First-principles data

Within PET-OMat-S (machine-learned potential), TaNbMoC2 (R3m) (remark: without LO-TO splitting) is found to have a maximum zone-center phonon frequency (no LO-TO splitting) of 628 cm⁻¹.